Calculated properties

| crystal | symmetry | system | functional | remark | result |
|---|---|---|---|---|---|
| CoSi2 | Fm-3m, no. 225 | fluorite-type structure, in shear on (111) along [1-10], other stresses relaxed | r2SCAN meta-GGA | past the first instability in r2SCAN | elastic strain energy per atom at a shear strain of 35% 286.0 meV/atom; elastic strain energy per atom at a shear strain of 36.8% 321.0 meV/atom; elastic strain energy per atom at a shear strain of 38.5% 357.0 meV/atom; elastic strain energy per atom at a shear strain of 42% 462.6 meV/atom |
| Ge | Fd-3m, no. 227 | ordered alloy formed by replacing 1 out of every 16 Ge atoms with Ga, neutral Ge15Ga cell of symmetry F-43m, in shear on (111) along [11-2], other stresses relaxed | r2SCAN meta-GGA | - | elastic strain energy per atom at a shear strain of 21% 100.5 meV/atom; elastic strain energy per atom at a shear strain of 24.5% 131.5 meV/atom; elastic strain energy per atom at a shear strain of 28% 163.5 meV/atom; elastic strain energy per atom at a shear strain of 31.5% 195.8 meV/atom; elastic strain energy per atom at a shear strain of 35% 227.6 meV/atom |
| NbP | I41md, no. 109 | NbAs-type structure, in tension along [001], other stresses relaxed | r2SCAN meta-GGA | - | elastic strain energy per atom under a tensile strain of 15% 193.6 meV/atom; elastic strain energy per atom under a tensile strain of 17.5% 254.2 meV/atom; elastic strain energy per atom under a tensile strain of 20% 320.6 meV/atom; elastic strain energy per atom under a tensile strain of 22.5% 391.7 meV/atom; elastic strain energy per atom under a tensile strain of 25% 466.8 meV/atom; elastic strain energy per atom under a tensile strain of 27.5% 544.8 meV/atom |
| CeO2 | Fm-3m, no. 225 | fluorite-type structure, in shear on (001) along [100], other stresses relaxed | r2SCAN meta-GGA | past the first instability in r2SCAN | elastic strain energy per atom at a shear strain of 28% 174.1 meV/atom; elastic strain energy per atom at a shear strain of 31.5% 217.1 meV/atom; elastic strain energy per atom at a shear strain of 35% 263.1 meV/atom; elastic strain energy per atom at a shear strain of 38.5% 311.2 meV/atom; elastic strain energy per atom at a shear strain of 42% 360.7 meV/atom; elastic strain energy per atom at a shear strain of 45.5% 410.5 meV/atom |